DFT results

According to r²SCAN, an O atom (bonded to 4 In at 2.08 to 2.52 Å) in amorphous indium gallium oxide with an atomic In:Ga ratio of 3:1 (defect-free, melt-quenched sample 7) (remark: such values missed their lab check; a learned potential made the glass) has a quadrupole coupling C_Q of ¹⁷O of 3.38 MHz and a field-gradient asymmetry η of 0.72. At the B3LYP-D4/C-PCM level, the third transition state in the aqueous cleavage of the Ga-O bond of Ga(OH)2(H2O)-OSn(OH)3 (a cluster model of an oxide of In, Ga, Zn or Sn, such as IGZO or ITO) by HF2⁻ (3 further explicit waters, etchant at 1 mol/L, a path on which the metal first binds the new group; at this point: Ga-O breaks) shows a Ga-O distance (bond to the leaving group) of 2.715 Å and a magnitude of the imaginary frequency of 65 cm-1. At the RPBE//rev-vdW-DF2 level, the reaction Rh(hfac)(CO)2* → Rh(CO)2* + hfac* on Rh(211) precovered with 5.6 CH3 per nm² (1.78 nm² cell, hfac: hexafluoroacetylacetonate) (remark: a lower path may have been missed; only an estimate, as no saddle converged; DFT didn't follow the whole path) shows an energy of the transition state relative to the gas-phase reactant of 2.99 eV. At the r²SCAN ΔSCF level, an O atom (neighbours Ga at 1.85 Å (which has 4 O), Ga at 1.92 Å (4 O), Ga at 1.94 Å (5 O)) in amorphous indium gallium oxide with an atomic In:Ga ratio of 1:2 (defect-free, melt-quenched sample 6) (remark: not checked against measurements; a learned potential made the glass) shows a core-level O 1s binding-energy shift (relative to its element's mean in the defect-free film) of 0.28 eV. According to r²SCAN, an K atom occupying an Ru site in amorphous Ru72B28 (averaged over the different sites) (remark: a learned potential made the glass) has a Bader charge of K of 0.55 e, a Bader volume of K of 12.5 Å³, a magnetic moment of K of 0 μB and a distance from K to its nearest atom of 2.63 Å. At the PBEsol on HSE06 geometries level, a Cr dopant on a La site (Cr(La)) in A-type La2O3 (charge -2, spin 5/2, about C1 symmetry, nucleus: La with 7 O at 2.35 to 2.95 Å, 3.37 Å from the atom with the most spin, mean of 2 alike) (remark: hardly checked against measurements for such a metal; this charge is never the stable one; the ground state is unsure; the isotropic part lacks core polarization) shows an isotropic ¹³⁹La hyperfine coupling a of 2.93 MHz and an axial ¹³⁹La hyperfine coupling b (A∥ = a + 2b) of 0.76 MHz. At the ωB97M-V/SMD//B3LYP-D4 level, solution-phase oxidation of the Ge-Ge linkage of GeH(GeH3)2-GeH3 (a molecular cluster representing germanium) by H2O2 together with HF in water (1 mol dm⁻³ preassociated etchant, 3 further water molecules treated explicitly, oxidation in one elementary step) (remark: this method missed its lab check; B3LYP-D4 and ωB97M-V disagree, so the saddle may be misplaced; probably too high, as this functional overestimates saddles with a long O-O bond; ωB97M-V's barriers for Ge and SiGe are far above those from measured etch rates) shows a Gibbs energy barrier at 25 °C (largest rise from the reactants or any minimum reached first) of 160.5 kJ/mol and a log10 of the Eyring rate per bond in s⁻¹ (25 °C, 1 mol/L of preassociated etchant) of -15.3. At the PBEsol on r²SCAN geometries level, Si at an interstitial site (Si(i)) in MoC (space group P-6m2, #187) (remark: not checked against measurements) shows a solution energy (against bulk Si) of 4.48 eV. According to r²SCAN, V migration by the interstitial mechanism in TiSi (space group Pnma) (axes b < c < a) has a Bader charge of V (in the lowest state) of 0.14 e, a magnetic moment of V (in the lowest state) of 0 μB, a relaxation volume (in the lowest state) of 18.8 Å³, a shortest V-Ti distance (in the lowest state) of 1.87 Å and a shortest V-Si distance (in the lowest state) of 2.21 Å. At the r²SCAN+rVV10 level, the reaction Si-C + HBr → Si-Br + H-C of one molecule with one Si-C bond in amorphous Si42C10O64 cell representing H-free SiOC with 9 at.% C (single typical site, bond length 1.85 Å, target Si coordination: 3 O and 1 C, leaving C coordination: 4 Si, angles to the bond at C: 106°, 114°, 122°) (remark: barely checked against measurements; the glass is a bond-switching model; probably about 0.2 eV too low, to judge by coupled cluster on molecules; the highest of 3 saddles; a higher saddle may lie on the way; the search may have missed a lower form) shows a transition-state energy (relative to the free gas and the empty glass) of 2.53 eV and an activation barrier (from the molecule's lowest state beside the bond) of 2.98 eV. At the r²SCAN+rVV10 on rescaled rev-vdW-DF2 geometries level, a single Ti dopant replacing a host atom 2.5 Å under the Mo(111) surface (remark: the same calculation in rev-vdW-DF2 missed its lab check on pure metals) shows a substitution energy (Ti taken from solid Ti, Mo returned to solid Mo) of -0.63 eV and a segregation energy (from the like site 5.2 Å deep, negative if this site is favored) of -0.06 eV. At the ωB97M-V/SMD//B3LYP-D4 level, Si(OH)2F-CH2SiH3 Si-C bond oxidation by peracetic acid (PAA) in water, cluster model of SiC or SiCO (3 additional explicit water molecules, 1 M etchant, stepwise oxidation) (remark: this method missed its lab check) shows a Gibbs energy of the reactant complex relative to the separated reactants (25 °C) of 16.4 kJ/mol, a Gibbs energy of the intermediate relative to the separated reactants (adduct, 25 °C) of 63.2 kJ/mol and a Gibbs energy of the product complex relative to the separated reactants (25 °C) of -296.6 kJ/mol. According to PBEsol on HSE06 geometries, the Si–Nb complex (Si(Zr)–Nb(Zr)) in monoclinic ZrO2 (charge 0, spin 1/2, about C1 symmetry, nucleus: Zr with 7 O at 2.03 to 2.36 Å, 3.5 Å from the atom with the most spin) (remark: hardly checked against measurements for such a metal; the isotropic part lacks core polarization) has an axial ⁹¹Zr hyperfine coupling b (A∥ = a + 2b) of -0.60 MHz. At the HSE06 on r²SCAN+rVV10 geometries level, antipolar orthorhombic (Pbca) ZrO2 with Se on 1.56% of the anion sites (relaxed lattice, Zr32O63Se simulation cell) (remark: not checked against measurements) shows a calculated band gap (counting any defect levels) of 3.98 eV. At the spin-polarized r²SCAN+rVV10 on geometries relaxed without spin level, a zero-bias junction of w-Zn0.67Mg0.33O(0001) with Al-terminated CoAl(001) on both sides (t = 8 cation planes, ordered alloy with the scarcer cation in zigzag chains, CoAl (CsCl structure) with in-plane lattice set to the film's, uniformly polarized) (remark: the same calculation in r2SCAN+rVV10 missed its lab check; an interface reacted; sensitive to the k-mesh; carriers spilled into the film in r2SCAN+rVV10, so barriers and fields reflect a pinned band edge, not the interface; includes any change in the interface's bonding) shows a change in the electron barrier on polarization switching (pointing away from the electrode minus toward it) of 0.19 eV. At the DD-r²SCAN level, the Hf–Ge complex (Hf(Si)–Ge(Si)) in beta-Si3N4 (space group P63/m, #176) (ground-state structure at each charge state q) (remark: not checked against measurements) shows a relaxation volume (charge -2, Fermi level at the valence band top) of 16.2 Å³, a relaxation volume (charge -2, Fermi level at the conduction band bottom) of 11.7 Å³, a slope of the formation energy with tensile biaxial strain in the (001) plane (charge -2, Fermi level at the valence band top) of -636 meV/%, a slope of the formation energy with tensile strain under uniaxial stress along [100] (charge -2, Fermi level at the valence band top, minimum over orientations) of -280 meV/% and a slope of the formation energy with tensile strain under uniaxial stress along [100] (charge -2, Fermi level at the valence band top, maximum over orientations) of -90 meV/%. According to r²SCAN+rVV10, the band of the bend of OH bonded to Si (mixed with the Si-O stretch of OH bonded to Si; motion of the slab's own bonds; the higher in wavenumber of 2 such; 2 modes per cell) at the reacting site before the step O-SiMe3* + MoO2Cl2 → O-MoO2Cl* + SiMe3Cl (earlier: SiMe3(NMe2) binds at O-H and loses NMe2 as HNMe2) on alpha-cristobalite SiO2 (101) surface carrying 4.9 × 10¹⁴ single silanols/cm² (lateral cell size 1.6 nm²) (remark: such values missed their lab check in r2SCAN+rVV10) has a harmonic wavenumber of the band's lowest mode of 964 cm-1 and a harmonic wavenumber of the band's highest mode of 984 cm-1. At the PW6B95-D3(BJ)//ωB97X-D3(BJ) level, the prereaction complex for the ligand exchange AlF3(g) + GeH4(g) → AlHF2(g) + GeH3F(g) (singlet state) (remark: not checked against measurements) shows an enthalpy at 298 K relative to the separated reactants of -35.7 kJ/mol. At the HSE06 on r²SCAN geometries level, an O atom (bonded to 2 Ga and 2 Zn; 2.81 Å from the defect) at interstitial H (charge +1; as a hydroxyl; nearest metals Zn at 2.2 Å, Zn at 2.6 Å, Ga at 2.7 Å, Ga at 2.8 Å and In at 2.9 Å) in amorphous phase of In-Ga-Zn-O with 1:2:1 cation stoichiometry (remark: such values missed their lab check; a learned potential made the glass) shows a quadrupole coupling C_Q of ¹⁷O of -2.62 MHz. According to r²SCAN+rVV10 on rev-vdW-DF2 geometries, an ordered monolayer of the carboxylic acid C3H6O2 (R-COOH → RCOO* + H*, R = ethyl, H* on a surface anion) on bare AlN(10-10) (4.32 molecules per nm², 2 per cell) (remark: not checked against measurements) has a reaction energy per molecule (from the uncoated surface and the gas, negative if favourable) of -4.37 eV. At the rev-vdW-DF2 level, atomic H on Al–Ir-terminated IrAl(110) in the presence of 2.9 adsorbed N(CH3)2 per nm² (simulation cell of 1.02 nm² in the surface plane) (remark: this method missed its lab check on clean surfaces) shows a formation energy (against H2(g)) of -0.72 eV and a change in adsorption energy from the clean surface (positive if weaker) of -0.10 eV. At the DD-PBE0 on HSE06 geometries level, vanadium (V, which isn't a vacancy) on Ti's site in anatase TiO2 (space group I41/amd) (charge 0, spin 1/2, about Cs symmetry, nucleus: Ti with 6 O at 1.90 to 1.99 Å, 3.77 Å from the atom with the most spin, mean of 2 alike) (remark: not checked against measurements) shows a quadrupole coupling eQVzz/h of ⁴⁷Ti of 6.84 MHz. At the HISS level, interstitial Ga near the interface in model 2 of a-SiO2 on a-InGaZnO4 (0.5 Å into the amorphous InGaZnO4 from interface 2, bonded to 5 O at charge +3, bonded to 1 In + 3 O at charge +1) (remark: one site in one model; a metastable level in HSE06; includes a wider rearrangement of the stack; the defect moves or rebonds away from this site; not converged with the cell's size; the same calculation in HSE06 missed its lab check) shows a transition level above valence band of amorphous InGaZnO4 (+2/+1) of 2.28 eV. According to RPBE//r²SCAN+rVV10, the reaction SiH4(g) + H* → SiH3* + H2(g) (exchange with a surface group; the molecule's H atom bonds to the surface group's H atom, and the rest of the molecule stays on the surface) at a surface N atom on H-covered InN(000-1) surface (θ_H = 0.75 ML, cell area 1.30 nm²) (remark: not checked against measurements) has an activation barrier (from the adsorbed state) of 0.67 eV, a transition-state energy (relative to the separated reactants) of 0.91 eV, a reverse barrier (from the adsorbed products) of 0.83 eV and an overall barrier (largest rise from any state to a later one, desorption included) of 0.91 eV.